Simulation summary

[PBEsol on r2SCAN+rVV10 geometries] short-circuited Ru(0001)/Hf0.5Zr0.5O2(111)/Ru(0001) capacitor with a polar Pca2_1 film, 6 cation planes thick, ordered alloy, hcp Ru strained to fit the film, abrupt single-domain model, polarization counted from cubic fluorite, with La in place of all the outermost cations and 1/2 O removed for each outermost cation at its top interface (remark: not checked against measurements; such voltages were far off in lab checks, mostly with the wrong sign): built-in potential at zero displacement field (top minus bottom electron barrier) = 0.47 V
[r2SCAN+rVV10] a shorted capacitor of wurtzite Al0.67Sc0.33N (0001) between Al(111) electrodes, 8 cation planes thick, ordered alloy with zigzag chains of the rarer cation, fcc Al strained to fit the film, abrupt single-domain model, with 1/3 N added for each outermost cation at its top interface (remark: not checked against measurements; an electrode reconstructed; such voltages were far off in lab checks, mostly with the wrong sign): built-in potential at zero displacement field (top minus bottom electron barrier) = -0.14 V
[RPBE on r2SCAN+rVV10 geometries] (001)-oriented polar orthorhombic Hf0.5Zr0.5O2 (space group Pca2_1) between short-circuited titanium-terminated TiN(111) electrodes, 8 cation planes thick, ordered alloy, rock-salt TiN strained to fit the film, abrupt single-domain model, polarization counted from cubic fluorite, with 1/2 O added for each outermost cation at its top interface (remark: not checked against measurements; such voltages were far off in lab checks, mostly with the wrong sign): built-in potential at zero displacement field (top minus bottom electron barrier) = -0.13 V
[RPBE on r2SCAN+rVV10 geometries] short-circuited W(110)/Hf0.5Zr0.5O2(001)/W(110) capacitor with a polar Pca2_1 film, 8 cation planes thick, ordered alloy, bcc W strained to fit the film, abrupt single-domain model, polarization counted from cubic fluorite, with Al in place of all the outermost cations and 1/2 O removed for each outermost cation at its top interface (remark: not checked against measurements; such voltages were far off in lab checks, mostly with the wrong sign): built-in potential at zero displacement field (top minus bottom electron barrier) = 0.17 V
[r2SCAN+rVV10] ferroelectric t-PbTiO3(001) (P4mm) between (001)-oriented platinum plates with no voltage across them, 17 cation planes thick, ending in TiO2, fcc Pt strained to fit the film, abrupt single-domain model, with Nb in place of all the outermost cations at its top interface (remark: not checked against measurements; such voltages were far off in lab checks, mostly with the wrong sign): built-in potential at zero displacement field (top minus bottom electron barrier) = -0.16 V
[TASK on r2SCAN+rVV10 geometries] shorted capacitor of wurtzite Al0.67Sc0.33N (0001) on Pt(111) and under Ti-ended TiN(111), 8 cation planes thick, ordered alloy with zigzag chains of the rarer cation, fcc Pt and rock-salt TiN strained to fit the film, abrupt single-domain model (remark: not checked against measurements; the top electrode is strained by up to 5.6%; such voltages were far off in lab checks, mostly with the wrong sign): built-in potential at zero displacement field (top minus bottom electron barrier) = -0.97 V
[RPBE on r2SCAN+rVV10 geometries] short-circuited Mo(110)/Hf0.5Zr0.5O2(001)/Mo(110) capacitor with a polar Pca2_1 film, 8 cation planes thick, ordered alloy, bcc Mo strained to fit the film, single domain, polarization counted from cubic fluorite, with Si in place of all the outermost cations at its top interface (remark: not checked against measurements; an interface reacted; such voltages were far off in lab checks, mostly with the wrong sign): built-in potential at zero displacement field (top minus bottom electron barrier) = -0.31 V
[LDA on r2SCAN+rVV10 geometries] Pt(111)/w-Al0.67Sc0.33N(0001)/Pt(111) capacitor in short circuit, 8 cation planes thick, ordered alloy with zigzag chains of the rarer cation, fcc Pt strained to fit the film, abrupt single-domain model, with 1/3 N removed for each outermost cation at its top interface (remark: not checked against measurements; a band edge may be pinned at the Fermi level; such voltages were far off in lab checks, mostly with the wrong sign): built-in potential at zero displacement field (top minus bottom electron barrier) = -0.92 V